At the G0W0 from r2SCAN level, GaP shows an onset energy of fast electron-initiated impact ionization (G0W0) of 5.98 eV, a one-shot GW band gap adopted for the impact-ionization rate calculation of 2.40 eV, an onset energy of fast impact ionization for holes (G0W0) of 5.5 eV and a G0W0 electron lifetime at 15 eV above the CBM of 0.51 fs. Measurements on GaP (F-43m) find a band gap of 2.27 eV.
According to G0W0 from r2SCAN, ordered Mg<sub>0.5</sub>Hg<sub>0.5</sub>SnP<sub>2</sub> (space group I-4) has an onset energy of fast electron-initiated impact ionization (G0W0) of 5.17 eV, a one-shot GW band gap adopted for the impact-ionization rate calculation of 1.38 eV, an onset energy of fast impact ionization for holes (G0W0) of 3.8 eV and a G0W0 electron lifetime at 15 eV above the CBM of 0.47 fs.